Calculations on P4/nmm Bi₂OS₂(001) on top of Pnnm calcium chloride (010) with r²SCAN+rVV10 with HSE06 band edges yield a valence offset (film less substrate) of 2.25 eV and a conduction offset (film less substrate) of -3.86 eV.

Calculations on F-43m BN(110) on P3121 GeO2(10-10), fit 3 with r²SCAN+rVV10 with HSE06 band edges yield a valence offset (film less substrate) of 1.72 eV and a conduction offset (film less substrate) of 2.08 eV.

Calculations on Fm-3m strontium telluride (100) on top of P-4m2 CdZnTe₂(100) [zincblende (110)] with r²SCAN+rVV10 with HSE06 band edges yield a valence offset (film less substrate) of -0.0915 eV and a conduction offset (film less substrate) of 0.577 eV.

Calculations on R-3m sodium yttrium sulfide (10-14) on top of F-43m gallium phosphide (110) with r²SCAN+rVV10 with HSE06 band edges yield a valence offset (film less substrate) of -1.24 eV and a conduction offset (film less substrate) of -0.270 eV.